First-principles data

ZrTiSn (P-62m), (10-10) surface, 6.4 Å film / HSE06 / vacuum work function 3.88 eV
monoclinic Ge$_{6}$Si$_{5}$C (#6) / r²SCAN / unit-cell edge length a 6.612 Å / b-axis length 3.820 Å / cell parameter along the c axis 9.340 Å
monoclinic ScIn$_{4}$AlN$_{6}$ (#5), neutral scandium-on-indium antisite (ScIn) (site 4 of 4), cell size N$_{atoms}$ = 36 / LDA / theoretical widest gap in the density of states around E$_{F}$ 1.322 eV / theoretical gap between the highest occupied and lowest unoccupied levels 1.322 eV
trigonal ordered Ba$_{0.5}$Ca$_{0.5}$CuSi (#164) / LDA / DOS within ~0.4 eV of E$_{F}$ 0.614 states/eV per atom
monoclinic Cu$_{3}$ScIn$_{2}$O$_{6}$ (#12) / r²SCAN / electron effective mass 0.62 mₑ
monoclinic YSc$_{2}$GaN$_{4}$ (#6), neutral nitrogen monovacancy (VN) (next to 1 Ga, 1 Sc and 2 Y), 32-atom supercell, referenced to the pure elements / HSE06 / E$_{form}$ 3.42 eV
Mg3YSc3 (P63/m), (0001) surface, 13.1 Å film / r²SCAN / vacuum work function 3.73 eV
tetragonal Ti$_{4}$Mo$_{2}$CoNi (#139) / LDA / theoretical bandgap 0.00 eV
lapieite (CuNiSbS$_{3}$), (0 1 0) surface plane, thickness t = 7.4 Å / PET-OMat-S (machine-learned potential) / surface energy γ 0.49 J m-2
LiAgCuTaTe4 (P222) / PBEsol (remark: doubtful) / V/N 29.8 Å^3/atom
Mg3Cd3S2Te4 (P1), neutral Mg vacancy (site 3 of 3), 36-atom cell, from the pure elements / HSE06 (remark: doubtful: it includes the strain energy of another functional's geometry) / E$_{form}$ 4.90 eV
monoclinic Ca$_{2}$Pd$_{2}$Au$_{3}$ (0 0 1) (#12), thickness t = 12.8 Å / r2SCAN+SOC / vacuum work function 4.45 eV
monoclinic Ti$_{3}$CuGa$_{3}$ (0 0 1) (#12), thickness t = 13.4 Å / PBEsol / surface energy γ 1.90 J m-2
orthorhombic magnesium ditelluride (0 1 0) (#58), thickness t = 7.0 Å / HSE06 / nearest-neighbor distance averaged over all atoms 2.784 Å / z$_{max}$ − z$_{min}$ of the slab's atomic positions 5.276 Å / smallest interatomic separation 2.747 Å
tetragonal Mg$_{4}$AlSn (#123) / HSE06 (remark: doubtful: it includes the strain energy of another functional's geometry) / E$_{form}$ -0.04 eV per atom
orthorhombic Sr$_{2}$Au$_{3}$Ga (#25), gallium-site aluminum (AlGa), 1/4 substitution / HSE06 / DOS within ~0.4 eV of E$_{F}$ 0.462 states/eV per atom
tetragonal Ti$_{4}$AuZn (#123), titanium-site tungsten (WTi) (next to 8 Ti and 4 Zn), 1/16 substitution / WC / DOS within ~0.4 eV of E$_{F}$ 0.859 states/eV per atom
tetragonal TiMo$_{2}$Al$_{2}$ (#127) / r2SCAN+SOC / E$_{form}$ -0.27 eV per atom
HgC4N2H4Br2 (C2/m), neutral C vacancy, 26-atom cell / r2SCAN+D3(BJ) / maximum host-atom displacement 1.147 Å
tetragonal Sc$_{5}$IrIn$_{4}$ (#123) / PBEsol / unit-cell edge length a 3.163 Å / cell parameter along the c axis 20.55 Å / volumetric mass density 7.079 g cm⁻³ / nearest-neighbor distance averaged over all atoms 2.993 Å / smallest interatomic separation 2.763 Å
trigonal ordered YPt$_{2}$In$_{0.5}$Al$_{0.5}$ (10-10) (#164), thickness t = 3.8 Å / HSE06 / theoretical bandgap 0.00 eV
orthorhombic CaYCu$_{2}$Ga$_{4}$ (0 1 0) (#38), thickness t = 10.6 Å / HSEsol / DOS within ~0.2 eV of E$_{F}$ 0.312 states/eV per atom
BaAu2GeSn (P4/nmm) / r²SCAN / DOS within ~0.4 eV of E$_{F}$ 0.412 states/eV per atom
monoclinic CoVS$_{3}$ (#11) / LDA / DOS within ~0.4 eV of E$_{F}$ 0.576 states/eV per atom